Calculated properties

When wurtzite AlN with Be on 16.7% of the cation sites and Ti on 16.7% of the cation sites (stress-free, one quasi-random Al32Be8Ti8N48 cell, lowest unconstrained path found for polarization reversal in 48 formula units) is calculated with HSE06 on r2SCAN+rVV10 geometries, the calculated VBM–CBM gap (at the transition state) is 2.76 eV. We ran HSE06 on the P_Si–V_Si pair in α-quartz silicon dioxide (spin state with total moment 1 μB for defect charge 0 and 0 μB for defect charge -1, metastable form of the defect at charge -1) (remark: other motions may carry the capture; one vibration describes it poorly; such barriers missed their lab check, and real ones can be far lower) and found that its nonradiative electron capture barrier in the Marcus approximation, charge state 0 before capture is 0.18 eV. We ran optB88-vdW on rev-vdW-DF2 geometries on an ordered monolayer of the phosphonic acid C12H24F3O3P (R-PO(OH)2 → RPO3H* + ½ H2, R = 12,12,12-trifluorododecyl) on adsorbate-free Ag(111) surface (2-molecule cell, 3.97 molecules/nm²) (remark: this kind of calculation missed its lab check; such changes were mostly too negative; noisy by about 0.05 eV) and found that its work function shift ΔΦ on coating is 0.66 eV. We ran HSE06 on the point defect Mn_Ga in zincblende gallium(III) arsenide [F-43m] (charge 0, spin 2, about C3v symmetry, nucleus: Ga with 4 As at 2.43 to 2.46 Å, 4.04 Å from the atom with the most spin, mean of 6 alike) and found that its ∫(ρ↑ − ρ↓) dV over the atom's Voronoi cell is 0.011 electrons, its Ns↑ − Ns↓ in the atom's PAW sphere is 0.005 electrons and its p-projected spin magnetization within the atom's PAW sphere is 0.005 electrons. When the N-terminated ε-TaN(10-11) surface with one N atom 2.4 Å below it replaced by Pt is calculated with rev-vdW-DF2 (remark: metastable, as a structure with a displaced host atom lies over 1 eV lower), the z(Pt) − z(top atoms of clean surface) is -2.01 Å, the shift of Pt from its lattice site is 0.59 Å, the Pt–N nearest-neighbour distance is 2.30 Å, the Pt–Ta nearest-neighbour distance is 2.35 Å, the atoms-in-molecules (AIM) charge of platinum is -1.27 e and the maximum atomic displacement d_max in the host is 0.66 Å. When the recoil ejection of HfF from the surface of fluorinated monoclinic HfO2(-111), with 18.3 F per nm², then modified (O replaced by 2 F: 2.3 per nm²) (kick along the outward normal to the group HfF as a whole, which has 4 Hf-F and 1 Hf-O bonds to the surface and whose Hf lies 2.01 Å below the highest atom, 1.31 nm² cell at 0 K, one trajectory after a recoil of 11.92 eV, the departing fragment being the kicked atoms with any ligands that hung on them, less any that have broken away) is calculated with r2SCAN molecular dynamics, the rise of the leaving fragment at t = 15.87 fs is 0.52 Å, the rise of the leaving fragment at t = 35.54 fs is 1.06 Å, the rise of the leaving fragment at t = 59.54 fs is 1.53 Å, the rise of the leaving fragment at t = 92.54 fs is 2.00 Å, the rise of the leaving fragment at t = 131.54 fs is 2.51 Å and the rise of the leaving fragment at t = 170.54 fs is 3.01 Å. When an adatom of Cl on free-standing monolayer ZrNCl (β) is calculated with HSE06 (remark: not checked against measurements), the binding energy of the free neutral atom to the sheet (positive if bound) is 0.08 eV. When iron monoaluminide [Pm-3m] (pure shear stress on the (112) plane in the [-1-11] direction) is calculated with r2SCAN (remark: a lower, probably false magnetic state was set aside; run without spin, though a magnetic state lies lower at the highest stress), the min. phonon freq. (7% shear strain, small-supercell q-points, excl. Γ acoustic modes, imaginary if < 0) is 1.19 THz. We ran binary-encounter-Bethe (BEB) theory on G0W0 levels//ωB97X-D3(BJ) on gaseous NbCl5(NMe3) (name: pentachloro(trimethylamine)niobium) (remark: not checked against measurements) and found that its total EI cross section (100 eV) is 32.2 Å², its total EI cross section (200 eV) is 25.1 Å², its total EI cross section (500 eV) is 14.5 Å² and its total EI cross section (1000 eV) is 8.69 Å². We ran r2SCAN+rVV10//rev-vdW-DF2 on the reaction Rh(EtCp)(chd)* + O* → Rh(cyclo[C(CHCH3)CHCHCHCH])(chd)* + OH* on Rh(100) (chd: 1,3-cyclohexadiene) (remark: the same calculation in rev-vdW-DF2 missed its lab check) and found that its activation barrier with respect to the separately adsorbed reactants is 0.97 eV. When the band of the antisymmetric C-H stretch of CH3 bonded to Si (6 modes per cell) at the reacting site after the step SiMe3(NMe2) → SiMe3* + NMe2* on bare copper (100) substrate (cell area 1.0 nm²) is calculated with PBEsol (remark: the product may have lower forms), the d_avg of the bonds involved in the stretching mode is 1.105 Å. When Si2H6 on the Si-terminated CoSi2(111) surface with a precoverage of 4.0 Cp per nm² (surface cell area 1.49 nm²) is calculated with rev-vdW-DF2 (remark: this method missed its lab check on clean surfaces; the layer has a lower arrangement that the search missed), the adsorption energy (negative values indicate binding) is -0.41 eV. When an isolated P adatom on clean β-Mo2N(001) is calculated with rev-vdW-DF2 (remark: the same calculation in r2SCAN+rVV10 missed its lab check on barriers), the minimum activation energy for surface diffusion by hopping is 2.116 eV. When an O atom (bonded to 2 Si at 1.64 to 1.65 Å with an angle of 157°; 2.6 Å from the defect's centre; 2.2 Å into the amorphous SiO2 from the interface) at an O vacancy (charge 0; 3.0 Å into the amorphous SiO2 from the interface) in a stack of SiO2 on Si0.5Ge0.5(001) strained to Si is calculated with PBEsol ΔSCF on HSE06 geometries (remark: atoms' shifts narrowly missed their lab check; one small model of the interface; the alloy is an ordered stand-in), the ΔEB(O 1s) relative to the same atom in the defect-free system is -0.29 eV, the O 1s chemical shift due to initial-state effects, relative to the same atom in the defect-free system is -0.03 eV and the O 1s chemical shift due to final-state effects, relative to the same atom in the defect-free system is -0.26 eV. When an O atom (bonded to 3 Ga; 2.83 Å from the defect) at an O vacancy holding one H (charge +1; as H on metal; the missing O was bonded to 3 Ga; nearest metals Ga at 1.9 Å, Ga at 1.9 Å, Ga at 2.2 Å, Ga at 3.2 Å and Ga at 3.4 Å) in am-Ga2O3 is calculated with LAK on r2SCAN geometries (remark: such values missed their lab check; a learned potential made the glass), the ¹⁷O quadrupole coupling constant (C_Q) is 5.01 MHz. We ran rev-vdW-DF2 on Rh(PF3) on the Si-terminated RhSi(011) surface (MnP type, axes b < a < c) with a precoverage of 15.2 Si per nm² (surface cell area 1.58 nm²) and found that its net atoms-in-molecules (AIM) charge of the adsorbate is -0.97 e, its Δφ on adsorption is 0.23 eV and its maximum harmonic vibrational wavenumber of the adsorbate is 817 cm^-1.